Simulation summary

When V_O near the a-Al₂O₃/bixbyite-In₂O₃(001) interface (interface 1, depth 0.1 Å into a-Al₂O₃, CN(Al) = 2, CN(In) = 2) is calculated with r2SCAN meta-GGA (remark: one site in one model; one charge is only metastable; a nearby site is lower; a lower state of another sort isn't counted; includes a wider rearrangement of the stack; not converged with the cell's size; a lower structure may be missing; the same calculation in HSE06 missed its lab check), the (+2/+1) charge-transition level measured from the valence-band top of bixbyite In₂O₃ is 2.08 eV and the (+2/0) charge-transition level measured from the valence-band top of bixbyite In₂O₃ is 1.96 eV.